Calculated properties

rhombohedral Be₃ZnSeTe₃ (#160)
functional: SevenNet-l3i5 (machine-learned potential)
formation energy: -0.45 eV per atom

orthorhombic In₃PAsSb (#21)
functional: DFT-PBEsol
formation energy: -0.13 eV per atom

orthorhombic Mg₃SSe₂ (#71)
functional: DFT-r2SCAN
formation energy: -1.53 eV per atom

orthorhombic AgCu₃Al₂ (#65)
functional: DFT-r2SCAN
softest optical mode frequency at q = 0 (negative if unstable): 96.84 cm-1

tetragonal Co₂HfSi₂ (#139), +0.75% biaxial strain in the (100) plane
functional: DFT-r2SCAN
softest optical mode frequency at q = 0 (negative if unstable): 139.7 cm-1

monoclinic K₂SnPbF₆ (#6)
functional: PET-MAD-S 1.6+D3(BJ) (machine-learned potential)
formation energy: -2.72 eV per atom

tetragonal La₂OS₂ (#129)
functional: TASK
mh* (harmonic average over directions): 1.372 m_e

tetragonal BaMgBiF (#129), -1% biaxial strain in the (001) plane
functional: r2SCAN+D3(BJ)
remark: without LO-TO splitting
highest phonon wavenumber at q = 0 (without LO–TO splitting): 279 cm-1

cubic VNi₂Sn (#225), on the lattice of NbNi2Sn
functional: rSCAN
density of states N(E) averaged over approximately EF ± 0.2 eV: 1.062 states/eV per atom
⟨vF⟩: 2.298 10⁵ m/s
spin polarisation near the Fermi level: 41.75 %
maximum spin magnetic moment on a single atom: 1.953 μ_B

GaAl2P3 (P31m)
functional: DFT-r2SCAN
formation energy: -0.67 eV per atom

rhombohedral ordered Ga₀.₅Al₀.₅As₀.₇₅Sb₀.₂₅ (#160)
functional: DFT-HSE06
effective mass of electrons: 0.10 m_e

Zr3SeS2H3Cl3 (Cm)
functional: DFT-r2SCAN
remark: doubtful: it includes the strain energy of another functional's geometry
formation energy: -1.51 eV per atom

rock-salt ZnO (#225), +1.5% uniaxial strain along [001], other dimensions held
functional: DD-RSH-CAM
calculated Eg^dir: 4.402 eV
experiment: unstrained ZnO (wurtzite, P63mc): band gap = 3.4 eV (300 K)

cubic MnGa (#198), at 5 GPa
functional: DFT-HSE06
softest optical mode frequency at q = 0 (negative if unstable): -38.59 cm-1

monoclinic CsKSn₂O₃ (#5)
functional: AK13
mh* (harmonic average over directions): 0.554 m_e

cubic In₃Zn (#221)
functional: DFT-r2SCAN
Drude plasma energy ħω_p averaged over directions: 10.59 eV
directionally averaged resistivity–mean free path product: 7.378 10⁻¹⁶ Ω m²